DFT results

180° wall with an (010) wall plane in the polar o-phase (Pca2_1) of HfO₂, tetragonal displacement pattern conserved, zero shift between polar layers, (εa, εb) = (+3%, 0%) perpendicular to P / LDA on r2SCAN+rVV10 geometries (remark: not checked against measurements) / wall energy: 394.9 mJ/m²